Formula	Space group	Theory	Heat of formation [eV per atom]
Al1 Hf1 N3 Nb1	P3m1, No. 156	DFT-r2SCAN	-1.39